Computed values

Within hybrid DFT (HSE06), a neutral O interstitial in K₃ZrTa₂O₉ (space group P3̄m1) (45-atom simulation cell) is found to have a density of states within about 0.4 eV of the Fermi level of 0.375 states/eV per atom. A Fe substitutional on Ti (15-fold site) in Ti₃SnN (space group Cmcm) (1 out of 18) was studied in DFT (r2SCAN), where its density of states within about 0.4 eV of the Fermi level equals 0.580 states/eV per atom, its spin polarisation near the Fermi level equals -4.88 %, its net spin moment of the cell equals 3.143 μB and its largest spin moment on one atom equals 2.796 μB. the Sc₅Ru₄Ga (101) surface (space group P4/mmm) (9.4 Å thick film) was studied in DFT (LDA) (remark: doubtful: it includes the strain energy of another functional's geometry), where its surface energy equals 2.4 J/m2. Within B1WC, a neutral P antisite on the Ga site (site 2 of 6) in Ga₃PAs₂ (space group P3m1) (36-atom simulation cell) (remark: doubtful) is found to have a net spin moment of the cell of 0.000 μB and a largest spin moment on one atom of 0.000 μB. TlGeSbBr₆ (space group P312) was studied in GW (G0W0 from r²SCAN), where its theoretical widest gap near the Fermi level equals 3.131 eV and its theoretical gap between filled and empty levels equals 3.131 eV. the MgScHf (100) surface (space group P4/nmm) (6.3 Å thick film) was studied in DFT (r2SCAN), where its surface energy equals 1.4 J/m2. Ta2W (space group Cmcm) was studied in hybrid DFT (HSE06) (remark: doubtful: it includes the strain energy of another functional's geometry), where its formation energy equals -0.1 eV/atom. Within DFT (r2SCAN), a neutral Cu monovacancy (site 3 of 10) in AgCu₁₉ (space group P1̄) (40-atom simulation cell) is found to have a mean outward shift of the defect site's first shell of neighbours of -0.028 Å and a largest shift of a host atom of 0.061 Å. Within DFT-PBEsol, a neutral vanadium monovacancy in Zr₂Ti₂VC₅ (space group R3̄m) (relative to the pure elements, supercell of 40 atoms) is found to have a formation energy of 7.0 eV. Li₂AlGaSe₄ (space group Pc) was studied in PET-OMat-S (machine-learned potential), where its bulk modulus equals 36 GPa. Within DFT (r2SCAN), the Ta₁₀Nb (001) surface (space group C2/m) (14.2 Å thick film) is found to have a mean distance to the nearest neighbour of 2.786 Å, a distance between the film's outermost nuclei of 13.23 Å and a shortest distance between two atoms of 2.699 Å. Within DFT (r2SCAN), Ni₃In (space group P6₃/mmc) is found to have a refractive index at 589 nm of 2.196, a refractive index at 193 nm of 1.345 and an extinction coefficient at 193 nm of 1.849. Within DFT (r2SCAN), Fr₄Na₃LiTe₄ (space group I4̄2m) is found to have a formation energy of -1.2 eV/atom. Within r²SCAN+SOC, a Cd substitutional on Au in TiAu₄ (space group C2/m) (1 out of 24) (remark: doubtful: it includes the strain energy of another functional's geometry) is found to have a substitution energy of 0.4 eV. A neutral Hf vacancy in ScHf2Co4Si4 (space group C2/m) (33-atom cell) was studied in hybrid DFT (HSE06), where its density of states within about 0.4 eV of the Fermi level equals 0.421 states/eV per atom. Within DFT (r2SCAN), the Rh₂WO₆ (001) surface (space group P4₂/mnm) (4.5 Å thick film) is found to have a work function of 4.8 eV. Sn₄Hg₂Se₂STe₃ (space group Pm) was studied in GW (G0W0 from r²SCAN), where its theoretical band gap equals 0.9 eV. Within hybrid DFT (HSE06), the ilmenite-type MgGeO₃ (101̄1) surface (space group R3̄) (4.1 Å thick film) is found to have an ionization potential of 6.4 eV. A neutral La antisite on the In site in CaLaRh₄In₂ (space group P6̄m2) (relative to the pure elements, supercell of 32 atoms) was studied in r²SCAN+SOC (remark: doubtful: it includes the strain energy of another functional's geometry), where its formation energy equals -0.7 eV. the ScInZnSe₃ (010) surface (space group P2₁/m) (7.8 Å thick film) was studied in DFT (r2SCAN), where its mean distance to the nearest neighbour equals 2.536 Å, its distance between the film's outermost nuclei equals 6.600 Å and its shortest distance between two atoms equals 2.311 Å. Within DFT (r2SCAN), the Nb₈Ni (100) surface (space group I4/mmm) (14.3 Å thick film) is found to have a mean distance to the nearest neighbour of 2.687 Å, a distance between the film's outermost nuclei of 12.58 Å and a shortest distance between two atoms of 2.355 Å. Within DFT-PBEsol, a neutral Se monovacancy (site 2 of 3) in CsAgPSe₃ (space group P2₁/c) (relative to the pure elements, supercell of 24 atoms) is found to have a formation energy of 0.8 eV. Within DFT (r2SCAN), the (110) surface of Bi3SbS6 (space group Cmc21) (8.5 Å film) is found to have an electron affinity of 3.9 eV. Within DFT-PBEsol, WPt₅ (space group Cmmm) is found to have a density of states within about 0.2 eV of the Fermi level of 0.922 states/eV per atom. BaAg3In (space group I4mm) was studied in MS-PBEl (remark: doubtful: it includes the strain energy of another functional's geometry), where its formation energy equals -0.2 eV/atom. SrRhO₆At (space group P312) was studied in DFT-PBEsol, where its electron effective mass equals 1.51 m_e. Within HSE12s, a Ge substitutional on Ga in BaZn₃Ga₄ (space group P4/mmm) (1 out of 16) is found to have a density of states within about 0.4 eV of the Fermi level of 0.309 states/eV per atom. orthorhombic LaGaO₃ (space group Pnma) was studied in hybrid DFT (HSE06), where its theoretical band gap equals 5.5 eV. As measured, LaGaO3 (Pnma) has a band gap of 4.4 eV (orthorhombic perovskite). Within PET-OMat-S (machine-learned potential), Au₂InSn (space group R3m) is found to have an elastic constant C11 of 62.72 GPa, an elastic constant C12 of 63.43 GPa, an elastic constant C13 of 64.50 GPa, an elastic constant C33 of 77.58 GPa and an elastic constant C44 of 21.60 GPa. Within DFT (r2SCAN), a neutral Cu antisite on the P site (site 1 of 3) in Sr₂AgCu₃P₄ (space group P4̄m2) (30-atom simulation cell) is found to have a mean outward shift of the defect site's first shell of neighbours of 0.122 Å and a largest shift of a host atom of 0.352 Å. the inverse Heusler Mn₂CoGe (110) surface (space group F4̄3m) (8.0 Å thick film) was studied in DFT (r2SCAN) (remark: doubtful: the run may have ended in a false, metastable or unconverged electronic or spin state), where its spin polarisation near the Fermi level equals -28.19 %. the Cd₃Zn₂SeTe₄ (100) surface (space group I4̄m2) (6.6 Å thick film) was studied in BEEF-vdW, where its theoretical smallest direct gap equals 1.170 eV.